First-principles data

DFT-PBEsol gives the (100) surface of orthorhombic PtSi (Pnma) (11.1 Å film) an electronic density of states near the Fermi level (within about 0.2 eV) of 0.277 states/eV per atom.
MS2 predicts that a (11-20)-oriented Cd2SSe surface (P3m1) (film thickness 8.4 Å) (remark: doubtful: it includes the strain energy of another functional's geometry) has a γ_surf of 0.32 J/m².
DFT-PBEsol predicts that a (100)-oriented Fe2SeTe surface (Pmmn) (film thickness 7.8 Å) has a work function Φ of 4.50 eV.
DFT-PBE gives a (11-20)-oriented Sn4C3Ge surface (R3m) (film thickness 5.7 Å) (remark: doubtful) an electronic density of states near the Fermi level (within about 0.2 eV) of 0.192 states/eV per atom.
DFT (LDA) gives a (100) film of ScIn3Te4 (about 8 Å thick, with Se for the outermost Te) a VBM depth below vacuum of 5.71 eV.
SevenNet-l3i5 (machine-learned potential) gives Hf2Ti6C5 (R-3m) a bulk elastic modulus of 163 GPa.
DFT-PBEsol predicts that a neutral Sc vacancy in Sc2ZnAl (Fm-3m) (32-atom cell, from the pure elements) (remark: doubtful) has a formation energy of 2.25 eV.
DFT-PBE predicts that a (100)-oriented Zr2SnSiO8 surface (I-4m2) (film thickness 3.4 Å) has a γ_surf of 0.80 J/m².
DFT-r2SCAN gives the (10-10) surface of dhcp Al (P63/mmc) (7.4 Å film) (remark: doubtful) an electronic density of states near the Fermi level (within about 0.2 eV) of 0.470 states/eV per atom.
PET-MAD-S 1.6 (machine-learned potential) gives Cs2NF (Imm2) a heat of formation of -0.42 eV per atom.
DFT-PBEsol gives Th4O4Se3S (I4mm) (remark: doubtful) a static k value of 25.2.
SevenNet-0+D3(BJ) (machine-learned potential) gives a neutral Ga-on-In antisite (site 3 of 3) in In3GaSe4 (P3m1) (32-atom cell, from the pure elements) a formation energy of -0.12 eV.
DFT-r2SCAN gives Au substituting for Cd in CdCr2Se4 (I41/amd) (1 in 4) (remark: doubtful) an average distance from the dopant site to its 4 nearest neighbors of 2.562 Å.
DFT-PBE gives a (11-20)-oriented ScAlN2 surface (P3m1) (film thickness 8.3 Å) a mean NN distance of 1.913 Å, a geometric slab thickness excluding atomic radii of 6.927 Å and a shortest interatomic contact of 1.818 Å.
DFT-PBEsol predicts that the (11-20) surface of NiFe (P-6m2) (6.2 Å film) has a mean NN distance of 2.413 Å, a geometric slab thickness excluding atomic radii of 4.926 Å and a shortest interatomic contact of 2.397 Å.
DFT-PBEsol gives a (001)-oriented SbTe2I surface (Pmma) (film thickness 11.3 Å) a mean NN distance of 2.904 Å, a geometric slab thickness excluding atomic radii of 9.489 Å and a shortest interatomic contact of 2.734 Å.
DFT-PBEsol gives a (11-20)-oriented CaZn2P2 surface (P-3m1) (film thickness 8.0 Å) a γ_surf of 0.87 J/m².
DFT (LDA) predicts that a (110)-oriented PtNiSi2 surface (P4mm) (film thickness 6.9 Å) has a γ_surf of 1.04 J/m².
PBE+D3(BJ) predicts that a freestanding sheet of NaGeI3 (P21/m) (1L) has a heat of formation of -0.84 eV per atom.
PET-OMat-S (machine-learned potential) gives a neutral Nb-site vacancy in Nb2CAs MAX phase (pure-element reservoirs, 32-atom supercell) a formation energy of 3.15 eV.
In the lab, Ga2O3 (C2/m) shows an electron affinity of 4 eV (approximate). HSE06@PBE gives the (0001) surface of α-Ga2O3 (R-3c) (4.5 Å film) an electron affinity χ of 3.35 eV.
DFT-HSE06 gives a (11-20)-oriented Al2CS surface (R3m) (film thickness 6.9 Å) an electron affinity χ of 3.43 eV.
r²SCAN+rVV10 gives a freestanding sheet of lead bromide (P3m1) (4 layers thick) a mean NN distance of 3.041 Å, a height difference Δz between the highest and lowest atoms of 22.13 Å and an average interlayer spacing of 6.261 Å.
DFT-PBE predicts that BaTaO3 (Pm-3m) has an electronic density of states near the Fermi level (within about 0.4 eV) of 0.235 states/eV per atom.